Simulation summary

| Formula | Method | Remark | Result |
|---|---|---|---|
| Mo(CO)2(NO)(ads) on Mo(110) | rev-vdW-DF2 | some starts fell apart, so it may be short-lived | molybdenum–oxygen bond length in the adsorbate 2.08 Å; molybdenum–nitrogen bond length in the adsorbate 2.12 Å; nitrogen–oxygen bond length in the adsorbate 1.45 Å |
| MoOCl4* on the Si-terminated hexagonal MoSi2(10-11) surface | rev-vdW-DF2 | - | molybdenum–oxygen bond length in the adsorbate 2.05 Å |
| Mo2N(001) slab (β phase, Mo/N termination) with MoO2NCl adsorbed | rev-vdW-DF2 | - | molybdenum–oxygen bond length in the adsorbate 1.97 Å |